compound, space group, functional, remark, top optical phonon [cm⁻¹]
BaPbO2, P4/mmm, HISS, without LO-TO splitting, 285